- orthorhombic ZnSiN2 (Pna21): evGW0 from r²SCAN least direct gap by evGW0 5.84 eV
- NSiZr₃ (Cmcm), wavelength: 633, thickness: 10: DFT (r2SCAN) least plasma energy over polarisations 2.32 eV, ratio of the second-greatest to the greatest of the three principal plasma energies 0.66, reflectance at 633 nm 48 %, plasmonic quality −ε1/ε2 at 633 nm 0.00, lightness L* 74, redness a* 1
- (001)-oriented CsTbTe₄ surface (P4/nbm): DFT (r2SCAN) surface energy 0.25 J/m2
- Sb₃TeY₄ (Pmmm): r²SCAN+rVV10 formation energy -1.49 eV/atom
- GeTe (Pnma): Boltzmann equation in r²SCAN+D4 share of the lattice thermal conductivity that is tunnelling between modes at 300 K by the Boltzmann equation in r2SCAN 2.02 %, mean lattice thermal conductivity at 300 K by the Boltzmann equation in r2SCAN 3.02 W/(m K), mean width of the phonons, as a share of their frequency, in r2SCAN with dispersion forces at 300 K 1.1 %, lattice thermal conductivity in its worst direction at 300 K by the Boltzmann equation in r2SCAN 0.87 W/(m K), ratio of the lattice thermal conductivity in r2SCAN with dispersion forces at 300 K in the best direction to that in the worst 6.8; vs experimental value: GeTe (rhombohedral, R3m): thermal conductivity 8 W/(m K) (300 K, total, p-type with high carrier concentration)
- Cl₂I₂Ta (Immm): phonons at Γ and the response to a field (r²SCAN+rVV10) static permittivity, as AMSET was given it 7.4, polar phonon's effective energy 22 meV
- AlLiSe₄Zn₂ (I-42m), temperature: 300: DFT-PBEsol lattice thermal conductivity along c at 300 K by the Boltzmann equation in PBEsol 9.74 W/(m K)
- (081)-oriented Li₆Sr₅ surface (Cmmm): DFT-PBEsol work function 2.76 eV
- AlCaPt (Pnma): DFT (r2SCAN) shear modulus 34 GPa, Young's modulus 91 GPa
- Pb₃Y (Pm-3m): DFT (r2SCAN) shear modulus 8 GPa, Young's modulus 23 GPa
- O₁₂Sc₂Se₄Sr (P-1): r²SCANh, of the electrons alone, at long wavelengths birefringence 0.127, refractive index 1.797
- BaO₆W₂ (C2/m), temperature: 300: Boltzmann equation in the hybrid HSE06 mean lattice thermal conductivity at 300 K by the Boltzmann equation in HSE06 5.32 W/(m K), lattice thermal conductivity in its worst direction at 300 K by the Boltzmann equation in HSE06 2.89 W/(m K), ratio of the best direction's lattice thermal conductivity to the worst's at 300 K by the Boltzmann equation in HSE06 2.36, mean width of the phonons, as a share of their frequency, at 300 K by the Boltzmann equation in HSE06 1.65 %, share of the lattice thermal conductivity that is tunnelling between modes at 300 K by the Boltzmann equation in HSE06 3.08 %